First-principles data

According to PBEsol on HSE06 geometries, Ge on Al's site next to Ti on Al's site in wurtzite AlN (P63mc) (charge -1, spin 1/2, about Cs symmetry, nucleus: Al with 4 N at 1.83 to 1.91 Å, 3.29 Å from the atom with the most spin, mean of 2 alike) has an aluminum-27 nuclear quadrupole coupling eQV_zz/h of -5.32 MHz and a Voronoi atomic spin population ρ of 0.004 electrons.